DFT results

Task: estimate the revPBE+D3(BJ) result for the (11-20) surface of CdMgSSe (R3m) (8.4 Å film) (remark: doubtful: it includes the strain energy of another functional's geometry).
Answer: surface energy σ 0.6 J/m2

Task: estimate the PBE result for a PbSnTe2(11-20) slab (R-3m) (9.0 Å film).
Answer: surface energy σ 0.2 J/m2

Task: estimate the MACE-MPA-0 (machine-learned potential) result for a Li2BaSi(100) slab (Pmmn) (9.3 Å film).
Answer: surface energy σ 0.5 J/m2

Task: estimate the PBE result for an anatase HfO2(001) slab (I41/amd) (5.3 Å film).
Answer: surface energy σ 1.2 J/m2